Calculated properties

Task: estimate the r2SCAN+rVV10 result for C14H20N2O4 in C2/c.
Answer: dNN(H–N) 1.02 angstrom, dNN(C–H) 1.08 angstrom, dNN(C–O) 1.23 angstrom and C–C nearest-neighbor distance 1.40 angstrom

Q: What does r2SCAN+rVV10 give for BaSbBr in P2₁/m?
A: The modulus of elasticity in shear is 22.0 GPa, the Young's modulus is 54.6 GPa, the Poisson's ratio ν is 0.24, the calculated density is 5.55 g/cc, the bulk modulus B is 34.9 GPa and the universal anisotropic index is 0.43.